* Y3Ni4Sn13 (space group Pm-3n, no. 223): r²SCAN+U magnetic moment per atom 0.00 Bohr magnetons per atom
* CrOs2Ir4 (space group P63/mmc): r2SCAN magnetic moment per atom 0.00 Bohr magnetons per atom
* NaTlCu12Al16Th2O48 (space group F23, no. 196): r2SCAN magnetic moment per atom 0.00 Bohr magnetons per atom
* SnAs (space group C2/m, no. 12): r²SCAN+rVV10 magnetic moment per atom 0.00 Bohr magnetons per atom
* Sc2CrO6 (space group I-42m, no. 121): r2SCAN magnetic moment per atom 0.00 Bohr magnetons per atom
* K2NbMo7S16 (space group P1, no. 1): r2SCAN magnetic moment per atom 0.00 Bohr magnetons per atom
* BaBi2Se4 (space group Imma, no. 74): r2SCAN magnetic moment per atom 0.00 Bohr magnetons per atom
* ScRu4P2 (space group P4_2/mnm, no. 136): r2SCAN magnetic moment per atom 0.00 Bohr magnetons per atom
* Ta13W6Tl (space group P4/nmm): r²SCAN+rVV10 magnetic moment per atom 0.00 Bohr magnetons per atom
* AsI3 (space group P-3, no. 147): r²SCAN+rVV10 magnetic moment per atom 0.00 Bohr magnetons per atom
* ordered Mg0.25Hg0.25Zn0.5Te (space group I-4, no. 82): r²SCAN+rVV10 magnetic moment per atom 0.00 Bohr magnetons per atom
* Li10Mg4O9 (space group P42/nmc): HSE06 magnetic moment per atom 0.00 Bohr magnetons per atom
* AgIn5S8 (space group F-43m, no. 216): r2SCAN magnetic moment per atom 0.00 Bohr magnetons per atom
* BaNiO3 (space group Pnma, no. 62): r²SCAN+U magnetic moment per atom 0.00 Bohr magnetons per atom
* Cd2NF (space group I41/amd): r²SCAN+rVV10 magnetic moment per atom 0.00 Bohr magnetons per atom
* Ba2InTaO6 (space group Fm-3m, no. 225): r2SCAN magnetic moment per atom 0.00 Bohr magnetons per atom
* Nb2O5 (space group Pnma, no. 62): r2SCAN magnetic moment per atom 0.00 Bohr magnetons per atom
* CsTlF3 (space group Fm-3m): r²SCAN+rVV10 magnetic moment per atom 0.00 Bohr magnetons per atom
* Lu2UO6 (space group P4_2/mnm, no. 136): r2SCAN magnetic moment per atom 0.00 Bohr magnetons per atom
* Cu2HgSnTe4 (space group Pna2_1, no. 33): r²SCAN+rVV10 magnetic moment per atom 0.00 Bohr magnetons per atom
* TiO (space group F-43m, no. 216): r2SCAN magnetic moment per atom 0.12 Bohr magnetons per atom
* BaMgHfSe4 (space group Pnma): r2SCAN magnetic moment per atom 0.00 Bohr magnetons per atom
* Zn3Sb4O6F6 (space group I-43m, no. 217): HSE06 magnetic moment per atom 0.00 Bohr magnetons per atom
* Bi2PdO4 (space group P4/ncc, no. 130): r²SCANh magnetic moment per atom 0.00 Bohr magnetons per atom
* kawazulite (Bi2Te2Se): rev-vdW-DF2 magnetic moment per atom 0.00 Bohr magnetons per atom
* SiC2H3F3 (space group Pma2, no. 28): r²SCAN+rVV10 magnetic moment per atom 0.00 Bohr magnetons per atom
* RbAl9Ti2O18 (space group P-3m1, no. 164): r2SCAN magnetic moment per atom 0.00 Bohr magnetons per atom
* NiPtGe3 (space group P-3m1, no. 164): r2SCAN magnetic moment per atom 0.00 Bohr magnetons per atom
* Ca11HfC24 (space group C2/m, no. 12): r²SCANh magnetic moment per atom 0.00 Bohr magnetons per atom
* Cr8PaSn7GeAs7O48 (space group Cmm2, no. 35): r²SCAN+U (remark: the magnetic order is undecided) magnetic moment per atom 0.08 Bohr magnetons per atom
* MgBeSiB5 (space group P2_1/c, no. 14): r2SCAN magnetic moment per atom 0.00 Bohr magnetons per atom
* Ba5Sb4Te3 (space group C2/m): r²SCAN+rVV10 magnetic moment per atom 0.00 Bohr magnetons per atom